[r2SCAN+U] CuNi2Ti3P6O24 [P1, no. 1]: P 3p PDOS per atom integrated over occupied states = 1.0, occupied P 3p band center relative to the valence band maximum = -5.94 eV, O 2p PDOS per atom integrated over occupied states = 5.0, occupied O 2p band center relative to the valence band maximum = -3.72 eV
[r2SCAN meta-GGA] NiTeS [Pmn21, no. 31]: S 3p PDOS per atom integrated over occupied states = 4.6, occupied S 3p band center relative to the valence band maximum = -4.53 eV